Formula & System & Theory & Length of the new Si-Cl bond in the product (shorter of two) [Å] & Length of the new Si-Cl bond in the product (longer of two) [Å] \\
\hline
bromine-passivated Si(100)-2×1 surface with one bromine atom on each dimer atom & etch step (*Si)2(*SiBr)SiBr + Cl2(g) → (*Si)2SiBrCl + *SiBrCl (Cl2 breaking the Si-Si dimer bond), 1.18 nm² slab model & r2SCAN+rVV10 & 2.10 & 2.10 \\